r2SCAN meta-GGA run on V4ZnSi3 [I4/mcm] finished: volume = 13 Å³/atom
AFQMC on cohesion (against r²SCAN) run on Mg2ZnO3 [P-3m1] finished: correction by AFQMC to the cohesive energy = -0.07 eV per atom
r2SCAN meta-GGA run on NiTi6N7 [I4/mmm] finished: volume = 9 Å³/atom
r2SCAN meta-GGA run on MnFeRu2Al2 [P4/mmm] finished: net moment = 0.0 μB/atom
r2SCAN meta-GGA run on Ru3Ge2 [I4/mmm] finished: net moment = 0.0 μB/atom
HSE06 hybrid DFT run on CaPdF4 [I4/mcm] finished: energy of formation = -2.7 eV/atom
r2SCAN meta-GGA run on BaZnSbTe4 [P2_1/m] finished: energy of formation = -0.7 eV/atom
r2SCAN meta-GGA run on Cr3Al2Ge [P-3m1] finished: density = 5.28 g/cm³, energy above competing phases = 92 meV/atom, cohesive energy = 3.66 eV/atom, states at Fermi level = 0.42 per eV per atom
r2SCAN meta-GGA run on SrYAlTiO6 [P2_1] finished: energy above competing phases = 33 meV/atom
r²SCAN+U run on AgCoF5 [C2/c] finished: shear modulus = 21 GPa, Young's modulus = 52 GPa
r2SCAN meta-GGA run on Sc2NbO5 [P2_1/c] finished: volume = 12 Å³/atom
r²SCAN+U run on NaGa2Cr2O4 [P-3m1] finished: net moment = 0.0 μB/atom
r2SCAN meta-GGA run on NiMoO3 [Cmcm] finished: energy of formation = -1.7 eV/atom
r²SCAN+rVV10 run on Sn2OS3 [P2_1/m] finished: energy of formation = -0.8 eV/atom
r²SCAN+rVV10 run on Zr2AlSb2 [P1] finished: density = 6.95 g/cm³, energy above competing phases = 42 meV/atom, cohesive energy = 4.94 eV/atom, states at Fermi level = 0.42 per eV per atom
r²SCAN+rVV10 run on Bi2IrO7 [C2/c] finished: net moment = 0.0 μB/atom